Calculated properties

## molybdenite (MoS₂) in P6₃/mmc, No. 194, Nb_Mo-P_S complex, polytype 2H, measured unit-cell dimensions, charge q = 0
r2SCAN meta-GGA results
remark: such values missed their lab check, which had only other elements
defect-induced change in the 2p binding energy of one sulfur atom 2.5 Å from the center of the defect (initial-state model, relative to the perfect crystal): -0.52 eV
initial-state contribution to the Mo 3d XPS binding-energy shift from the pristine crystal, averaged over 2 atoms 2.5 Å from the defect centre: -0.47 eV
initial-state contribution to the S 2p XPS binding-energy shift from the pristine crystal, averaged over 2 atoms 2.6 Å from the defect centre: -0.38 eV
average initial-state S 2p core-level shift (CLS, binding-energy scale) from pristine bulk for 2 atoms in the shell 3.4 Å from the defect center, lower in value of the shell's 2 environments: -0.45 eV
sulfur 2p initial-state chemical shift in binding energy, referenced to the perfect lattice and averaged over the 2 atoms in the higher-valued of 2 distinct sets lying 3.4 Å from the centre of the defect: -0.17 eV
defect-induced change in the 3d binding energy of one molybdenum atom 3.4 Å from the center of the defect (initial-state model, relative to the perfect crystal): -0.21 eV